Computed values

r²SCAN (VASP, free layers: 2, k points: 12, layers: 4) predicts that O/Ru/Rh/Ru(0001) at +2% strain has an O adatom adsorption energy (1/4 ML) of -3.15 eV and a wavenumber of the perpendicular mode of adsorbed O at 1/4 ML of 460 cm-1.

r²SCAN (our DFT code, free layers: 3, k points: 18, layers: 6) gives oxygen on a monolayer of Re on Tc on Re(0001) at -2% strain an O adatom adsorption energy (1/4 ML) of -3.66 eV and a work function change at 1/4 ML of 0.14 eV.

the mean of r²SCAN and BEEF-vdW predicts that O adsorbed on monolayer Pd on Os(0001) has an O adatom adsorption energy (1/4 ML) of -0.79 eV, a ΔE_ads(O, 1/4 → 1/2 ML) of -0.25 eV, an incremental adsorption energy of O from 1/2 to 1 ML coverage of 1.02 eV, a work function change at 1/4 ML of 1 eV, a wavenumber of the perpendicular mode of adsorbed O at 1/4 ML of 452 cm-1 and a ΔE_swap of the top two layers with O adsorbed of 0.14 eV per atom.

the mean of r²SCAN and BEEF-vdW gives O/Ir(111) at +6.5% strain an O adatom adsorption energy (1/4 ML) of -2.36 eV, a work function change at 1/4 ML of -0.06 eV, a wavenumber of the perpendicular mode of adsorbed O at 1/4 ML of 372 cm-1 and a ΔE_swap of the top two layers with O adsorbed of 0.00 eV per atom.

the mean of r²SCAN and BEEF-vdW gives O/Pd/Pd/Ru(0001) at +1.2% strain an O adatom adsorption energy (1/4 ML) of -0.97 eV, a ΔE_ads(O, 1/4 → 1/2 ML) of -0.37 eV, an incremental adsorption energy of O from 1/2 to 1 ML coverage of 0.9 eV, a work function change at 1/4 ML of 0.59 eV, a wavenumber of the perpendicular mode of adsorbed O at 1/4 ML of 445 cm-1 and a ΔE_swap of the top two layers with O adsorbed of 0.00 eV per atom.

r²SCAN (our DFT code, four layers) gives O adsorbed on monolayer Pt on Au(111) an O adatom adsorption energy (1/4 ML) of -1.69 eV and a ΔE_ads(O, 1/4 → 1/2 ML) of -1.07 eV.

HSE06 (our DFT code) gives oxygen on Tc_ML/Rh/Re(0001) an O adatom adsorption energy (1/4 ML) of -3.74 eV and a work function change at 1/4 ML of -0.19 eV.

r²SCAN (VASP, free layers: 2, k points: 12, layers: 4) gives O/Pd(111) at +1% strain an O adatom adsorption energy (1/4 ML) of -1.65 eV and a wavenumber of the perpendicular mode of adsorbed O at 1/4 ML of 457 cm-1.

the mean of r²SCAN and BEEF-vdW gives oxygen on a monolayer of Ir on Pt(111) at -3% strain an O adatom adsorption energy (1/4 ML) of -2.00 eV, a ΔE_ads(O, 1/4 → 1/2 ML) of -1.46 eV and a ΔE_swap of the top two layers with O adsorbed of 0.26 eV per atom.

BEEF-vdW (VASP, free layers: 3, k points: 12, layers: 7) gives oxygen on Pd_ML/Rh/Ru(0001) an O adatom adsorption energy (1/4 ML) of -0.66 eV and a work function change at 1/4 ML of 0.85 eV.

the mean of r²SCAN and BEEF-vdW predicts that O/Ni/Cu/Ni(111) at -4.5% strain (remark: a layer is far from its own lattice) has an O adatom adsorption energy (1/4 ML) of -2.21 eV and a ΔE_ads(O, 1/4 → 1/2 ML) of -0.8 eV.

the mean of r²SCAN and BEEF-vdW gives O/Re/Ir/Re(0001) at +6% strain an O adatom adsorption energy (1/4 ML) of -3.88 eV, a ΔE_ads(O, 1/4 → 1/2 ML) of -3.63 eV, an incremental adsorption energy of O from 1/2 to 1 ML coverage of -3.31 eV, a work function change at 1/4 ML of 0.02 eV, a wavenumber of the perpendicular mode of adsorbed O at 1/4 ML of 470 cm-1 and a ΔE_swap of the top two layers with O adsorbed of 0.42 eV per atom.

the mean of r²SCAN and BEEF-vdW gives oxygen on a monolayer of Fe on Ni on Fe(110) at +3% strain an O adatom adsorption energy (1/4 ML) of -3.54 eV and a ΔE_swap of the top two layers with O adsorbed of 0.25 eV per atom.

r²SCAN (VASP, free layers: 3, k points: 12, layers: 7) predicts that O/Al/Ag/Al(111) at +2% strain has an O adatom adsorption energy (1/4 ML) of -4.57 eV and a ΔE_ads(O, 1/4 → 1/2 ML) of -4.97 eV.

r²SCAN (VASP, four layers) predicts that O adsorbed on monolayer Tc on Ir(111) under +4% strain has an O adatom adsorption energy (1/4 ML) of -4.17 eV and a ΔE_ads(O, 1/4 → 1/2 ML) of -3.81 eV.

BEEF-vdW (Quantum ESPRESSO, free layers: 4, k points: 16, layers: 8) gives O adsorbed on monolayer Rh on Os(0001) under +1.6% strain an O adatom adsorption energy (1/4 ML) of -1.81 eV and a work function change at 1/4 ML of 0.63 eV.

the mean of r²SCAN and BEEF-vdW gives O/Nb(110) at +1.5% strain an O adatom adsorption energy (1/4 ML) of -4.90 eV, a ΔE_ads(O, 1/4 → 1/2 ML) of -4.64 eV, an incremental adsorption energy of O from 1/2 to 1 ML coverage of -3.95 eV, a work function change at 1/4 ML of -0.10 eV, a wavenumber of the perpendicular mode of adsorbed O at 1/4 ML of 461 cm-1 and a ΔE_swap of the top two layers with O adsorbed of 0.00 eV per atom.

the mean of r²SCAN and BEEF-vdW gives O adsorbed on monolayer V on Mo(110) an O adatom adsorption energy (1/4 ML) of -5.34 eV, a work function change at 1/4 ML of -0.01 eV and a ΔE_swap of the top two layers with O adsorbed of 0.39 eV per atom.

HSE06 (our DFT code) predicts that O/Os/Pt/Os(0001) at +4% strain has an O adatom adsorption energy (1/4 ML) of -3.65 eV and a work function change at 1/4 ML of -0.29 eV.

the mean of r²SCAN and BEEF-vdW gives chemisorbed O on 1 ML of Pt on Rh-covered Ru(0001) strained by +3.5% an O adatom adsorption energy (1/4 ML) of -0.76 eV, a ΔE_ads(O, 1/4 → 1/2 ML) of -0.4 eV and a ΔE_swap of the top two layers with O adsorbed of -0.25 eV per atom.

HSE06 (our DFT code, free layers: 2, k points: 18, layers: 4) gives chemisorbed O on 1 ML of Mo on Rh-covered Ir(111) strained by +0.8% an O adatom adsorption energy (1/4 ML) of -4.45 eV and a work function change at 1/4 ML of -0.23 eV.

r²SCAN (our DFT code, free layers: 2, k points: 12, layers: 4) predicts that oxygen on a monolayer of Pd on Ir on Rh(111) at +1% strain has an O adatom adsorption energy (1/4 ML) of -1.21 eV.

RPA (VASP) predicts that O/Rh/Ir/Rh(111) at +1% strain has an O adatom adsorption energy (1/4 ML) of -1.78 eV and a ΔE_ads(O, 1/4 → 1/2 ML) of -1.35 eV.

the mean of r²SCAN and BEEF-vdW predicts that O adsorbed on monolayer Ru on Re(0001) has an O adatom adsorption energy (1/4 ML) of -2.96 eV, a ΔE_ads(O, 1/4 → 1/2 ML) of -2.24 eV, an incremental adsorption energy of O from 1/2 to 1 ML coverage of -1.77 eV, a work function change at 1/4 ML of 0.54 eV, a wavenumber of the perpendicular mode of adsorbed O at 1/4 ML of 478 cm-1 and a ΔE_swap of the top two layers with O adsorbed of -0.10 eV per atom.